DFT results

Within r2SCAN, AlRuBi2O6 in R-3, rhombohedral ((0001) biaxial strain, ε = +0.5%) is found to have a unit-cell edge length a of 5.639 Å, a lattice parameter c of 12.80 Å, a density of 9.071 g/cc, an average nearest-neighbor distance ⟨d_NN⟩ of 2.027 Å, a shortest center-to-vertex distance in the Bi coordination polyhedron of 2.390 Å and a longest Bi bond length in the first coordination shell of 2.408 Å. Mo3SSe5 in Cm, monoclinic was studied in HSE06+D3(BJ), where its calculated band gap E_g equals 1.4 eV. Within r2SCAN, Zn4MgS4Se in Imm2, orthorhombic is found to have a volume of 21 Å³ per atom. Zr2Co2Li in Immm was studied in PBEsol (remark: doubtful: the average over energy may be far from the value at the Fermi level itself, and can even change the other way), where its DOS within ~0.2 eV of E_F equals 0.790 states/eV per atom. Within MACE-MPA-0 (machine-learned potential), Co7Mo in P-6m2, hexagonal is found to have a lowest optical phonon frequency at Γ (imaginary shown as negative) of 118.3 cm-1. Within PBEsol, PbCo4Fe8Ge3 in P-43m, cubic is found to have a lowest optical phonon frequency at Γ (imaginary shown as negative) of 89.73 cm-1. Within HSE06, Ag3POS3 in Cm (on the lattice of Ag3POSe3) is found to have a calculated band gap E_g of 2.2 eV. Within r2SCAN, CoIr8 in I4/mmm, tetragonal is found to have an elastic constant C33 of 606.2 GPa, an elastic constant C44 of 260.3 GPa, a polycrystalline Poisson's ratio ν (Hill average) of 0.245, a longitudinal acoustic velocity (polycrystalline average) of 5.585 km/s, a polycrystalline transverse sound velocity of 3.245 km/s and a Debye temperature (elastic) of 446.9 K. Ce2O2Cl5 in Cmmm, orthorhombic was studied in r2SCAN, where its DOS within ~0.2 eV of E_F equals 0.797 states/eV per atom. CuAuSr2P2 in P-6m2, hexagonal (with the lattice vectors of Sr2NiCuP2) was studied in WC, where its DOS within ~0.2 eV of E_F equals 0.295 states/eV per atom. CoRhMo2 in P4/mmm, tetragonal was studied in HSE06, where its bulk elastic modulus equals 299 GPa. Within r2SCAN, Sc2Pr2PbO7 in I4/mmm, tetragonal (at 2 GPa) is found to have a magnetization M of 0.3 Bohr magnetons per atom. Sn5SSe3Te in I4mm, tetragonal (ε_[001] = +2%, uniaxial) was studied in PBEsol, where its energy difference ΔE with respect to the unstrained lattice equals 2.453 meV atom⁻¹ and its applied uniaxial stress (σ > 0 for tension) equals 1.397 GPa. Sn3Se4 in C2/m, monoclinic (at 4.5 GPa) was studied in PBEsol, where its unit-cell edge length a equals 15.21 Å, its lattice parameter b equals 3.848 Å, its lattice parameter c equals 6.653 Å, its density equals 6.380 g/cc, its average nearest-neighbor distance ⟨d_NN⟩ equals 2.759 Å and its average Se-site bond length (first coordination sphere) equals 2.816 Å. thortveitite-type Co2P2O7 (++− spin pattern) was studied in LDA, where its max. atomic spin moment m_s equals 2.559 μ_B and its relative energy vs. the run started with all spins parallel equals -2.400 meV per Co atom. Au2Cs4PSb in Amm2, orthorhombic was studied in PBEsol, where its bulk elastic modulus equals 17 GPa. Co3MnHf2 in P63/mmc, hexagonal was studied in r2SCAN (remark: not the ground state), where its ΔH_f equals -0.3 eV per atom. Within r2SCAN, Sn4Ir4MgLi in Pmm2, orthorhombic ((001) biaxial strain, ε = -1.5%) is found to have a longest Mg bond length in the first coordination shell of 3.344 Å and an ε_zz (z normal to the (001) plane) of 1.982 %. Within r2SCAN, Al3Co4Ti2 in P-3m1, trigonal is found to have a calculated band gap E_g of 0.0 eV. Within PET-OMat-S (machine-learned potential), GaPd5Zr in P4/mmm, tetragonal (ε_[001] = +1%, uniaxial) is found to have an energy difference ΔE with respect to the unstrained lattice of 0.617 meV atom⁻¹ and an applied uniaxial stress (σ > 0 for tension) of 1.199 GPa. β-Cr2N in P-31m, trigonal (ε_[0001] = -2.4%, uniaxial) was studied in revTPSS, where its DOS within ~0.2 eV of E_F equals 0.988 states/eV per atom. Within GW (G0W0 from PBE), SnGeO4 in Cmmm is found to have a calculated minimum direct band gap of 2.565 eV. MgCd2ZnTe4 in R3m (R3m order with 10% unlike pairs) was studied in HSE06, where its relative energy vs. the R3m ordering with 40% heteroatomic pairs equals 0.603 meV atom⁻¹. WMoV9 in Cm, monoclinic (at 4.5 GPa) was studied in r2SCAN, where its volume equals 13 Å³ per atom. C2As2F12N2Te4 in P21/c, monoclinic was studied in rev-vdW-DF2 (remark: doubtful), where its electron effective mass equals 2.47 m₀. CeNF in R-3m, rhombohedral (with the lattice vectors of ThNF) was studied in r2SCAN, where its calculated band gap E_g equals 1.1 eV. Within r2SCAN, MnPd3Ni4 in Immm (on the lattice of MnPd3Cu4) is found to have a DOS within ~0.2 eV of E_F of 0.868 states/eV per atom, a spin polarization near E_F of -75.42 % and a max. atomic spin moment m_s of 4.082 μ_B. Ga2CaSSe3 in P1, triclinic was studied in HSE06, where its volume equals 26 Å³ per atom. Within r2SCAN, Rh2Ta in Immm, orthorhombic is found to have a ΔH_f of -0.4 eV per atom. SnCdO2 in Pmm2, orthorhombic was studied in PET-OMat-S+D3(BJ) (machine-learned potential), where its volume equals 17 Å³ per atom. Within CHGNet 0.3.0 (machine-learned potential), hexagonal Mn5Ge3 in P63/mcm (+2.4% biaxial strain in the (0001) plane) is found to have an energy difference ΔE with respect to the unstrained lattice of 10.19 meV atom⁻¹ and an average in-plane normal stress (+ tensile, − compressive) of 4.746 GPa. B2S2O9 in C2 (at 3 GPa) was studied in MS1, where its calculated minimum direct band gap equals 8.486 eV.